DFT results

scission of the germanium–oxygen bond in GeF$_3$-OSiH$_3$ (a molecular model for the oxide of SiGe) by H$_3$PO$_4$ in water, 3 further explicit waters, etchant at 1 mol/L, associative path by ωB97M-V/C-PCM//B3LYP-D4 (remark: this method missed its lab check) → free energy of activation ΔG$_{act}$ (25 °C, max. rise from reactants or any prior minimum) 57.9 kJ mol⁻¹, log10 of the Eyring rate constant per bond (s⁻¹) at 25 °C and 1 M etchant 2.6
β-Si$_3$N$_4$, substitutional As impurity at the N site (As$_\text{N}$), on the N site with 3 Si neighbours at a mean 1.73 Å, net spin 1 μB at charge +1 and 0 μB at charge 0, in a metastable form at charge 0 by HISS (remark: one charge is never the lowest (negative U)) → offset ΔQ of the potential energy curve minima for charge states +1 and 0 1.03 amu^½ Å, maximum atomic displacement between charge states +1 and 0 0.14 angstrom
bare Ru(0001) surface, ordered monolayer of the amine C12H27N (R-NH2 → RNH2*, R = dodecyl), 3.97 molecules per nm², 1 per cell by optB88-vdW on rev-vdW-DF2 geometries (remark: this kind of calculation missed its lab check; such changes were mostly too negative; noisy by about 0.05 eV) → overlayer-induced change in work function ΔW -2.67 eV
Nb-doped β-Ga$_2$O$_3$ (C2/m, 8.33% of Ga sites substituted, 3.2×10²¹ cm⁻³), periodic array of neutral dopants, site beside 6 O, at the undoped r2SCAN lattice, site symmetry m, no spin-orbit coupling by HSE06 on r2SCAN geometries (remark: not checked against measurements) → calculated mean energy of the lowest majority-spin Nb d level in the gap (above the valence band edge) 3.82 eV, calculated bottom of the lowest majority-spin Nb d level in the gap (above the valence band edge) 3.66 eV, calculated top of the lowest majority-spin Nb d level in the gap (above the valence band edge) 3.89 eV, filling of the lowest majority-spin Nb d level in the gap 100 %, share on Nb of the lowest majority-spin Nb d level in the gap 82 %
gas-phase dissociation HfMe(NMe2)2⁻ → Hf(NMe2)2 + CH3⁻ by ωB97M-V//ωB97X-D3(BJ) (remark: not checked against measurements) → energy change on dissociation at 0 K 3.03 eV
Si(100) 2×1 with both atoms of every dimer bearing one H, etch step (*Si)2(*SiH)SiH + HF(g) + H2O(g) → (*Si)2SiHF + *SiH2 + H2O(g) (HF breaking the Si-Si dimer bond, with H2O as the proton's relay), 1.18 nm² cell by r2SCAN+rVV10 (remark: not checked against measurements) → total binding energy of the two co-adsorbed molecules before reaction (negative if bound) -0.72 eV, reaction energy ΔE = E(separated products) − E(separated reactants) -1.25 eV, ΔE from separated reactants to adsorbed products, prior to desorption -1.51 eV, E$_{des}$(product) 0.25 eV
isolated F⁰–Re⁰ atom pair, lowest electronic state found, relative to the separate atoms by scalar-relativistic LDA (remark: not checked against measurements; lacks spin-orbit coupling, which matters here) → interaction energy at a separation of 0.8 Å 162.2 eV, interaction energy at a separation of 0.9 Å 92.59 eV, interaction energy at a separation of 1 Å 52.58 eV, interaction energy at a separation of 1.1 Å 28.65 eV, interaction energy at a separation of 1.2 Å 14.18 eV, interaction energy at a separation of 1.3 Å 5.601 eV
O-site vacancy in 2:1 In:Zn amorphous oxide (cation atomic ratio), mean over 7 sites with 3 In + 1 Zn around the O site, Fermi level at the conduction band minimum, against ½O2 by HSE06 (remark: a learned potential made the glass; not checked against measurements) → energy required to form the defect in charge state +2 1.83 eV
the gas-phase dissociative electron attachment e⁻ + CH3CCl3 → CH3CCl2⁻ + Cl, parent molecule: 1,1,1-trichloroethane by PBE0-D3(BJ)//ωB97X-D3(BJ) (remark: not checked against measurements) → thermochemical threshold at 0 K 1.96 eV
N dangling bond (backed by three Ga) with added H near the interface of SiO2 on the polar faces of GaN, 1.1 Å into the GaN from interface 2, the N face, (000-1), of GaN against SiO2 by HSE06 (remark: one site in one model; a lower structure may be missing; not checked against measurements) → binding energy (positive if bound) relative to interstitial H 4.8 Å into the GaN (Fermi level at the VBM of GaN) 2.02 eV, binding energy (positive if bound) relative to interstitial H 4.8 Å into the GaN (Fermi level at mid-gap of GaN) 3.62 eV, binding energy (positive if bound) relative to interstitial H 4.8 Å into the GaN (Fermi level at the CBM of GaN) 2.98 eV
loss of one O atom from adsorbed OC(O)CFO to the Cu(111) surface, leaving CFC(O)O* and O* by harmonic transition-state theory on r2SCAN+rVV10//rev-vdW-DF2 (remark: the same calculation in rev-vdW-DF2 missed its lab check on barriers) → log10 k$_f$(200 °C) in s⁻¹ -10.5, log10 k$_f$(300 °C) in s⁻¹ -6.6, log10 k$_f$(400 °C) in s⁻¹ -3.9, 300 °C reverse rate constant per site at unit coverages, log10(k/s⁻¹) 7.2
the gas-phase ligand exchange SiF4 + AlH3 → SiHF3 + AlH2F by r2SCAN-D4//ωB97X-D3(BJ) (remark: not checked against measurements) → activation enthalpy at 298 K relative to the separated reactants on the singlet surface -17.3 kJ mol⁻¹
InGaZnO$_4$ in the amorphous state, Ga atom (bonded to 4 O; 2.81 Å from the defect) at interstitial H (charge +1; as a hydroxyl; nearest metals In at 2.4 Å, In at 2.7 Å, Zn at 2.8 Å, Ga at 2.8 Å and In at 2.9 Å) by r²SCAN (remark: not checked against measurements; a learned potential made the glass; without the cell's charged background, about 0.2 eV higher per unit of positive charge; with the core hole its sign may differ) → initial-state Ga 1s core-level binding energy shift relative to the Ga average in the defect-free film 0.12 eV, Ga 1s binding energy shift without final-state effects, relative to the same atom in the absence of the defect 0.03 eV
otherwise clean Si(001) 2×1 surface with one Sn atom in the nearest equivalent outermost-layer site not bonded to the site, reaction Cl* + H* → HCl(g) (recombinative desorption) at neighbouring atoms of two dimers in one row (Si-Cl and Si-H), 2.36 nm² cell by HSE06-D3(BJ)//r2SCAN+rVV10 (remark: r2SCAN+rVV10 missed its lab check on barriers; a state with two lone dangling bonds may have a lower, spin-polarized form; the saddle may be that of another motion) → E$_a$ 2.30 eV, reverse activation barrier measured from the adsorbed final state 0.10 eV, overall reaction barrier, maximum energy rise from any state to a subsequent state, including product desorption 2.64 eV
monoclinic ZrO2 (space group P21/c), C on O's site next to interstitial H, charge 0, spin 1/2, on the O site with 3 Zr at a mean 2.09 Å, about C1 symmetry, nucleus: O with 4 Zr at 2.16 to 2.27 Å, 2.88 Å from the atom with the most spin by HSE06 (remark: this charge is never the stable one) → isotropic ¹⁷O hyperfine constant A$_{iso}$ -11.9 MHz, electron–nuclear dipolar coupling constant T for ¹⁷O (A∥ = A$_{iso}$ + 2T) -4.23 MHz, e²qQ/h for ¹⁷O -0.72 MHz, quadrupolar asymmetry parameter η$_Q$ 0.65, atomic spin population (Voronoi partitioning) 0.030 electrons, net s-electron spin within the atom's projector augmented-wave sphere 0.001 electrons
wet-etch reaction in which aqueous F⁻ breaks the Si-Si bond of silicon modeled as a Si(SiH$_3$)$_2$(OH)-SiH$_3$ cluster, 1 further explicit water, etchant at 1 mol/L, associative path by ωB97M-V/SMD//B3LYP-D4 (remark: this method missed its lab check; in ωB97M-V/SMD it lies below a neighboring minimum, so is no barrier from that side; with so few waters the separated reactants lie too high, so the etchant seems too reactive) → ΔG(separated reactants → H-transfer TS3) at 25 °C 10.2 kJ mol⁻¹